CaGeO3 [Imma, no. 74]; r2SCAN; hole mass in the heaviest direction: 46.125 mₑ; holes' distance to the next band at their edge: 1.12 eV